Relaxed structures from a DFT study of CH3 adsorbed on Al-terminated γ-TiAl(110) precovered with 8.8 Cl per nm²

They can include metastable forms and reference structures, such as a clean host or a free molecule. Learned potentials proposed many of the starting structures, and made any amorphous part.

A slab (Al48CCl12H3Ti36), relaxed in rev-vdW-DF2 with the first 48 atoms held:
100
Lattice="12.1905 0 0 -4.0635 11.2331 0 0 0 25" pbc="T T F"
Al 0 1.404 6
Al 4.064 1.404 6
Al 8.127 1.404 6
Al 0 4.212 6
Al 4.064 4.212 6
Al 8.127 4.212 6
Al 0 7.021 6
Al 4.064 7.021 6
Al 8.127 7.021 6
Al 0 9.829 6
Al 4.064 9.829 6
Al 8.127 9.829 6
Ti 2.032 0 7.404
Ti 6.095 0 7.404
Ti 10.159 0 7.404
Ti 2.032 2.808 7.404
Ti 6.095 2.808 7.404
Ti 10.159 2.808 7.404
Ti -2.032 5.617 7.404
Ti 2.032 5.617 7.404
Ti 6.095 5.617 7.404
Ti -2.032 8.425 7.404
Ti 2.032 8.425 7.404
Ti 6.095 8.425 7.404
Al 0 1.404 8.808
Al 4.064 1.404 8.808
Al 8.127 1.404 8.808
Al 0 4.212 8.808
Al 4.064 4.212 8.808
Al 8.127 4.212 8.808
Al 0 7.021 8.808
Al 4.064 7.021 8.808
Al 8.127 7.021 8.808
Al 0 9.829 8.808
Al 4.064 9.829 8.808
Al 8.127 9.829 8.808
Ti 2.032 0 10.212
Ti 6.095 0 10.212
Ti 10.159 0 10.212
Ti 2.032 2.808 10.212
Ti 6.095 2.808 10.212
Ti 10.159 2.808 10.212
Ti -2.032 5.617 10.212
Ti 2.032 5.617 10.212
Ti 6.095 5.617 10.212
Ti -2.032 8.425 10.212
Ti 2.032 8.425 10.212
Ti 6.095 8.425 10.212
Al 8.121 1.409 11.561
Al 4.055 4.168 11.607
Al 8.128 4.236 11.565
Al 4.069 7.011 11.595
Al 8.144 7.064 11.65
Al 4.061 9.816 11.581
Al -0.006 1.414 11.685
Al 4.034 1.391 11.698
Al -0.027 4.232 11.68
Al 0.041 7.008 11.697
Al -0.003 9.816 11.704
Al 8.122 9.833 11.698
Ti 10.039 0.027 12.949
Ti 6.184 2.801 12.883
Ti 6.138 5.659 12.937
Ti 10.075 5.594 12.97
Ti -1.991 8.389 13.02
Ti 6.038 8.424 13.042
Ti 2.101 11.224 12.999
Ti 10.072 2.841 13.068
Ti 1.938 2.877 13.073
Ti 2.181 5.599 13.059
Ti 2.129 8.405 13.08
Ti -2.054 11.21 13.054
Al 4.347 4.251 14.309
Al 7.981 4.286 14.301
Al 7.962 1.438 14.403
Al 4.182 9.861 14.427
Al 4.096 6.996 14.474
Al 7.356 9.814 14.805
Al 4.741 1.282 14.874
Cl 2.268 1.452 15.019
Cl -1.402 6.797 14.982
Cl -2.442 9.706 15.038
Cl 1.191 4.411 15.072
Al 1.065 7.208 15.111
Al 10.516 1.295 15.272
Al -1.331 4.012 15.334
Al 6.836 6.986 15.268
Al 1.612 9.883 15.305
Cl 4.651 3.137 16.347
Cl 4.861 6.696 16.65
Cl 8.59 1.727 16.669
Cl 3.516 9.787 16.687
Cl 0.37 10.997 16.831
Cl 7.388 11.1 16.82
Cl 8.159 7.114 16.981
C -1.385 4.337 17.276
Cl 1.121 7.107 17.257
H 9.764 4.476 17.605
H -0.809 5.224 17.572
H -0.975 3.471 17.823

A slab (Al48CCl12H3Ti36), relaxed in rev-vdW-DF2 with the first 48 atoms held:
100
Lattice="12.1905 0 0 -4.0635 11.2331 0 0 0 25" pbc="T T F"
Al 0 1.404 6
Al 4.064 1.404 6
Al 8.127 1.404 6
Al 0 4.212 6
Al 4.064 4.212 6
Al 8.127 4.212 6
Al 0 7.021 6
Al 4.064 7.021 6
Al 8.127 7.021 6
Al 0 9.829 6
Al 4.064 9.829 6
Al 8.127 9.829 6
Ti 2.032 0 7.404
Ti 6.095 0 7.404
Ti 10.159 0 7.404
Ti 2.032 2.808 7.404
Ti 6.095 2.808 7.404
Ti 10.159 2.808 7.404
Ti -2.032 5.617 7.404
Ti 2.032 5.617 7.404
Ti 6.095 5.617 7.404
Ti -2.032 8.425 7.404
Ti 2.032 8.425 7.404
Ti 6.095 8.425 7.404
Al 0 1.404 8.808
Al 4.064 1.404 8.808
Al 8.127 1.404 8.808
Al 0 4.212 8.808
Al 4.064 4.212 8.808
Al 8.127 4.212 8.808
Al 0 7.021 8.808
Al 4.064 7.021 8.808
Al 8.127 7.021 8.808
Al 0 9.829 8.808
Al 4.064 9.829 8.808
Al 8.127 9.829 8.808
Ti 2.032 0 10.212
Ti 6.095 0 10.212
Ti 10.159 0 10.212
Ti 2.032 2.808 10.212
Ti 6.095 2.808 10.212
Ti 10.159 2.808 10.212
Ti -2.032 5.617 10.212
Ti 2.032 5.617 10.212
Ti 6.095 5.617 10.212
Ti -2.032 8.425 10.212
Ti 2.032 8.425 10.212
Ti 6.095 8.425 10.212
Al 8.109 1.422 11.569
Al 4.045 4.168 11.626
Al 8.113 4.224 11.572
Al 4.078 7.009 11.573
Al 4.061 9.822 11.576
Al 0.008 1.421 11.693
Al 4.042 1.382 11.688
Al -0.016 4.231 11.689
Al 0.035 7.006 11.695
Al 8.136 7.054 11.654
Al 0.001 9.819 11.705
Al 8.134 9.844 11.693
Ti 10.045 0.046 12.928
Ti 6.131 2.787 12.925
Ti 1.988 2.851 13.04
Ti 2.155 5.629 12.974
Ti 6.089 5.601 12.958
Ti 10.066 5.589 12.99
Ti -1.99 8.388 13.029
Ti 6.052 8.439 12.988
Ti 2.118 11.227 13.024
Ti 10.087 2.836 13.076
Ti 2.143 8.401 13.07
Ti -2.041 11.226 13.059
Al 8.022 4.242 14.268
Al 7.993 1.433 14.405
Al 4.169 7.054 14.408
Al 4.236 9.856 14.423
Al 7.429 9.854 14.699
Al 4.819 1.182 14.941
Al 7.271 7.036 14.864
Cl 1.555 4.425 15.004
Cl -1.399 6.808 15.005
Cl -2.384 9.742 15.043
Cl 2.426 1.478 15.05
Al 5.21 4.551 15.119
Al 1.062 7.198 15.077
Al 10.55 1.257 15.255
Al -1.437 3.974 15.348
Al 1.675 9.827 15.32
Cl 5.01 2.857 16.638
Cl 4.343 6.096 16.611
Cl 8.629 1.675 16.686
Cl 3.615 9.671 16.691
Cl 7.426 11.06 16.789
Cl 7.903 7.019 16.93
Cl 0.402 10.838 16.876
Cl 1.069 7.14 17.231
C -1.296 4.359 17.269
H -0.478 5.05 17.512
H 9.953 4.811 17.622
H -1.134 3.425 17.831

A slab (Al48CCl12H3Ti36), relaxed in rev-vdW-DF2 with the first 48 atoms held:
100
Lattice="12.1905 0 0 -4.0635 11.2331 0 0 0 25" pbc="T T F"
Al 0 1.404 6
Al 4.064 1.404 6
Al 8.127 1.404 6
Al 0 4.212 6
Al 4.064 4.212 6
Al 8.127 4.212 6
Al 0 7.021 6
Al 4.064 7.021 6
Al 8.127 7.021 6
Al 0 9.829 6
Al 4.064 9.829 6
Al 8.127 9.829 6
Ti 2.032 0 7.404
Ti 6.095 0 7.404
Ti 10.159 0 7.404
Ti 2.032 2.808 7.404
Ti 6.095 2.808 7.404
Ti 10.159 2.808 7.404
Ti -2.032 5.617 7.404
Ti 2.032 5.617 7.404
Ti 6.095 5.617 7.404
Ti -2.032 8.425 7.404
Ti 2.032 8.425 7.404
Ti 6.095 8.425 7.404
Al 0 1.404 8.808
Al 4.064 1.404 8.808
Al 8.127 1.404 8.808
Al 0 4.212 8.808
Al 4.064 4.212 8.808
Al 8.127 4.212 8.808
Al 0 7.021 8.808
Al 4.064 7.021 8.808
Al 8.127 7.021 8.808
Al 0 9.829 8.808
Al 4.064 9.829 8.808
Al 8.127 9.829 8.808
Ti 2.032 0 10.212
Ti 6.095 0 10.212
Ti 10.159 0 10.212
Ti 2.032 2.808 10.212
Ti 6.095 2.808 10.212
Ti 10.159 2.808 10.212
Ti -2.032 5.617 10.212
Ti 2.032 5.617 10.212
Ti 6.095 5.617 10.212
Ti -2.032 8.425 10.212
Ti 2.032 8.425 10.212
Ti 6.095 8.425 10.212
Al 8.12 1.408 11.552
Al 4.038 4.188 11.641
Al 8.134 4.242 11.557
Al 4.065 6.996 11.587
Al 4.054 9.811 11.582
Al 0.008 1.409 11.703
Al 4.054 1.385 11.69
Al -0.019 4.215 11.683
Al 0.025 7.014 11.68
Al 8.14 7.064 11.653
Al 0.002 9.822 11.703
Al 8.128 9.845 11.705
Ti 10.021 0.03 12.937
Ti 6.176 2.818 12.867
Ti 6.137 5.61 12.929
Ti 2.013 2.824 13.043
Ti 2.073 5.634 12.963
Ti 10.089 5.604 12.984
Ti -1.983 8.394 13.037
Ti 6.034 8.429 13.016
Ti 2.115 11.222 13.027
Ti 10.075 2.82 13.059
Ti 2.124 8.408 13.078
Ti -2.023 11.221 13.069
Al 8.061 4.254 14.27
Al 7.971 1.443 14.39
Al 4.153 7.011 14.38
Al 4.178 9.836 14.456
Al 7.397 9.857 14.73
Al 4.859 1.425 14.778
Al 7.274 7.03 14.887
Al 5.225 4.113 15.047
Cl 1.484 4.373 14.991
Cl -1.419 6.835 15.011
Cl -2.425 9.754 15.043
Cl 2.488 1.459 15.078
Al -1.114 3.966 15.148
Al 1.088 7.274 15.148
Al 10.505 1.298 15.282
Al 1.537 9.988 15.348
Cl 4.351 5.78 16.418
C 4.995 2.716 16.616
Cl 8.573 1.677 16.669
Cl 3.574 9.673 16.683
Cl 7.405 11.11 16.789
H 5.153 1.646 16.888
Cl 7.851 6.985 16.959
H 4.067 3.004 17.131
H 5.859 3.188 17.127
Cl 0.254 10.445 17.06
Cl 1.147 6.926 17.249
Cl -1.122 4.203 17.268

A slab (Al48CCl12H3Ti36), relaxed in rev-vdW-DF2 with the first 48 atoms held:
100
Lattice="12.1905 0 0 -4.0635 11.2331 0 0 0 25" pbc="T T F"
Al 0 1.404 6
Al 4.064 1.404 6
Al 8.127 1.404 6
Al 0 4.212 6
Al 4.064 4.212 6
Al 8.127 4.212 6
Al 0 7.021 6
Al 4.064 7.021 6
Al 8.127 7.021 6
Al 0 9.829 6
Al 4.064 9.829 6
Al 8.127 9.829 6
Ti 2.032 0 7.404
Ti 6.095 0 7.404
Ti 10.159 0 7.404
Ti 2.032 2.808 7.404
Ti 6.095 2.808 7.404
Ti 10.159 2.808 7.404
Ti -2.032 5.617 7.404
Ti 2.032 5.617 7.404
Ti 6.095 5.617 7.404
Ti -2.032 8.425 7.404
Ti 2.032 8.425 7.404
Ti 6.095 8.425 7.404
Al 0 1.404 8.808
Al 4.064 1.404 8.808
Al 8.127 1.404 8.808
Al 0 4.212 8.808
Al 4.064 4.212 8.808
Al 8.127 4.212 8.808
Al 0 7.021 8.808
Al 4.064 7.021 8.808
Al 8.127 7.021 8.808
Al 0 9.829 8.808
Al 4.064 9.829 8.808
Al 8.127 9.829 8.808
Ti 2.032 0 10.212
Ti 6.095 0 10.212
Ti 10.159 0 10.212
Ti 2.032 2.808 10.212
Ti 6.095 2.808 10.212
Ti 10.159 2.808 10.212
Ti -2.032 5.617 10.212
Ti 2.032 5.617 10.212
Ti 6.095 5.617 10.212
Ti -2.032 8.425 10.212
Ti 2.032 8.425 10.212
Ti 6.095 8.425 10.212
Al 8.117 1.423 11.572
Al 8.131 4.205 11.576
Al 4.074 6.983 11.587
Al 8.149 7.06 11.629
Al 4.067 9.803 11.569
Al 0.006 1.424 11.688
Al 4.058 1.412 11.707
Al -0.043 4.23 11.677
Al 4.05 4.194 11.681
Al 0.008 7.018 11.674
Al -0.004 9.83 11.695
Al 8.15 9.854 11.688
Ti 10.06 0.023 12.913
Ti 6.194 5.599 12.909
Ti 2.043 5.654 12.948
Ti 6.145 2.817 13.019
Ti 1.957 2.881 13.032
Ti 10.024 5.58 13.014
Ti -1.99 8.393 13.019
Ti 6.075 8.423 12.981
Ti 2.146 11.215 12.952
Ti 2.041 0.033 13.062
Ti 10.075 2.825 13.096
Ti 2.112 8.405 13.062
Al 8.01 1.382 14.412
Al 8.07 4.233 14.448
Al 4.176 7 14.351
Al 4.239 9.814 14.398
Al 7.517 9.85 14.676
Al 4.808 1.413 14.807
Al 7.4 7.042 14.796
Cl 1.4 4.449 14.981
Cl -1.414 6.822 14.992
Cl -2.256 9.775 15.017
Cl 2.401 1.539 15.057
Al 1.033 7.282 15.126
Al 10.602 1.25 15.245
Al 5.456 4.139 15.223
Al -1.266 3.966 15.313
Al 1.697 9.936 15.291
Cl 4.205 5.712 16.363
Cl 8.745 1.359 16.679
Cl 3.584 9.505 16.665
Cl 7.616 11.098 16.727
Cl 4.783 0.126 16.823
Cl 7.133 4.133 16.776
Cl 7.913 7.463 16.859
C -1.218 4.317 17.251
Cl 1.019 7.081 17.266
H -1.509 5.345 17.51
H 10.268 3.63 17.747
H -0.215 4.138 17.669

A slab (Al48CCl12H3Ti36), relaxed in rev-vdW-DF2 with the first 48 atoms held:
100
Lattice="12.1905 0 0 -4.0635 11.2331 0 0 0 25" pbc="T T F"
Al 0 1.404 6
Al 4.064 1.404 6
Al 8.127 1.404 6
Al 0 4.212 6
Al 4.064 4.212 6
Al 8.127 4.212 6
Al 0 7.021 6
Al 4.064 7.021 6
Al 8.127 7.021 6
Al 0 9.829 6
Al 4.064 9.829 6
Al 8.127 9.829 6
Ti 2.032 0 7.404
Ti 6.095 0 7.404
Ti 10.159 0 7.404
Ti 2.032 2.808 7.404
Ti 6.095 2.808 7.404
Ti 10.159 2.808 7.404
Ti -2.032 5.617 7.404
Ti 2.032 5.617 7.404
Ti 6.095 5.617 7.404
Ti -2.032 8.425 7.404
Ti 2.032 8.425 7.404
Ti 6.095 8.425 7.404
Al 0 1.404 8.808
Al 4.064 1.404 8.808
Al 8.127 1.404 8.808
Al 0 4.212 8.808
Al 4.064 4.212 8.808
Al 8.127 4.212 8.808
Al 0 7.021 8.808
Al 4.064 7.021 8.808
Al 8.127 7.021 8.808
Al 0 9.829 8.808
Al 4.064 9.829 8.808
Al 8.127 9.829 8.808
Ti 2.032 0 10.212
Ti 6.095 0 10.212
Ti 10.159 0 10.212
Ti 2.032 2.808 10.212
Ti 6.095 2.808 10.212
Ti 10.159 2.808 10.212
Ti -2.032 5.617 10.212
Ti 2.032 5.617 10.212
Ti 6.095 5.617 10.212
Ti -2.032 8.425 10.212
Ti 2.032 8.425 10.212
Ti 6.095 8.425 10.212
Al 4.066 9.828 11.54
Al 8.145 1.429 11.573
Al 4.054 4.16 11.649
Al 8.123 4.224 11.599
Al 4.067 6.978 11.552
Al 8.136 7.048 11.613
Al 0 1.429 11.711
Al 4.073 1.416 11.699
Al -0.05 4.233 11.71
Al 0.018 7.001 11.703
Al 0.008 9.819 11.704
Al 8.154 9.861 11.688
Ti 6.018 8.411 12.816
Ti 6.23 0.026 12.917
Ti 10.085 0.013 13.006
Ti 1.969 2.868 13.038
Ti 2.153 5.621 12.991
Ti 6.029 5.559 12.976
Ti 2.125 8.355 12.994
Ti 2.051 0.062 13.07
Ti 6.19 2.821 13.051
Ti 10.039 2.814 13.1
Ti 9.994 5.624 13.07
Ti -2.01 8.399 13.082
Al 7.743 6.991 14.373
Al 4.123 9.801 14.353
Al 8.063 1.365 14.484
Al 8.089 4.237 14.508
Al 4.237 6.966 14.455
Al 7.481 9.794 14.655
Al 4.894 1.409 14.814
Al 1.165 9.916 14.88
Cl 2.516 1.578 15.049
Cl 1.366 4.444 15.003
Cl -1.307 6.86 15.04
Cl -2.282 9.86 15.053
Al -1.137 3.945 15.183
Al 1.158 7.228 15.154
Al 5.37 4.238 15.309
Al 10.739 1.155 15.416
Cl 4.261 8.547 16.328
Cl 7.663 8.132 16.399
Cl 8.578 1.116 16.702
Cl 7.35 4.433 16.693
Cl 0.788 11.162 16.757
H 0.712 0.789 16.913
Cl 4.022 4.165 16.993
C 11.815 0.824 17.063
Cl -1.233 4.327 17.277
Cl 1.209 7.087 17.279
H 7.434 11.107 17.526
H 11.594 1.629 17.781

A slab (Al48Cl12Ti36), relaxed in rev-vdW-DF2 with the first 48 atoms held:
96
Lattice="12.1905 0 0 -4.0635 11.2331 0 0 0 25" pbc="T T F"
Al 0 1.404 6
Al 4.064 1.404 6
Al 8.127 1.404 6
Al 0 4.212 6
Al 4.064 4.212 6
Al 8.127 4.212 6
Al 0 7.021 6
Al 4.064 7.021 6
Al 8.127 7.021 6
Al 0 9.829 6
Al 4.064 9.829 6
Al 8.127 9.829 6
Ti 2.032 0 7.404
Ti 6.095 0 7.404
Ti 10.159 0 7.404
Ti 2.032 2.808 7.404
Ti 6.095 2.808 7.404
Ti 10.159 2.808 7.404
Ti -2.032 5.617 7.404
Ti 2.032 5.617 7.404
Ti 6.095 5.617 7.404
Ti -2.032 8.425 7.404
Ti 2.032 8.425 7.404
Ti 6.095 8.425 7.404
Al 0 1.404 8.808
Al 4.064 1.404 8.808
Al 8.127 1.404 8.808
Al 0 4.212 8.808
Al 4.064 4.212 8.808
Al 8.127 4.212 8.808
Al 0 7.021 8.808
Al 4.064 7.021 8.808
Al 8.127 7.021 8.808
Al 0 9.829 8.808
Al 4.064 9.829 8.808
Al 8.127 9.829 8.808
Ti 2.032 0 10.212
Ti 6.095 0 10.212
Ti 10.159 0 10.212
Ti 2.032 2.808 10.212
Ti 6.095 2.808 10.212
Ti 10.159 2.808 10.212
Ti -2.032 5.617 10.212
Ti 2.032 5.617 10.212
Ti 6.095 5.617 10.212
Ti -2.032 8.425 10.212
Ti 2.032 8.425 10.212
Ti 6.095 8.425 10.212
Al 8.099 1.414 11.549
Al 4.048 4.185 11.623
Al 8.108 4.242 11.556
Al 4.066 7.004 11.591
Al 4.055 9.813 11.577
Al 0.016 1.411 11.709
Al 4.065 1.373 11.678
Al 0.004 4.208 11.691
Al 0.034 7.013 11.689
Al 8.13 7.057 11.656
Al 0.011 9.814 11.704
Al 8.128 9.847 11.699
Ti 10.012 0.034 12.93
Ti 6.151 2.805 12.919
Ti 6.199 0.002 13.039
Ti 2.075 2.804 13.02
Ti 10.03 2.79 12.978
Ti 2.103 5.625 12.986
Ti 6.091 5.612 12.967
Ti 10.096 5.614 12.97
Ti -2 8.385 13.03
Ti 6.043 8.444 13.013
Ti 2.142 8.412 13.092
Ti -2.014 11.199 13.052
Al 8.07 4.249 14.245
Al 8.011 1.447 14.406
Al 4.145 7.032 14.42
Al -0.448 3.861 14.462
Al 4.217 9.848 14.458
Al 7.433 9.88 14.698
Al 4.859 1.223 14.916
Al 7.266 7.046 14.889
Cl 2.477 1.43 15.046
Cl -1.495 6.817 15.008
Cl -2.394 9.744 15.042
Cl 1.677 4.356 15.118
Al 5.271 4.528 15.137
Al 0.968 7.29 15.092
Al 10.587 1.427 15.252
Al 1.643 9.888 15.34
Cl 4.318 6.046 16.615
Cl 8.764 1.845 16.684
Cl 5.062 2.822 16.665
Cl 3.599 9.722 16.721
Cl 7.492 11.202 16.728
Cl 0.367 10.774 16.94
Cl 7.855 7.019 16.963
Cl 0.936 6.908 17.212
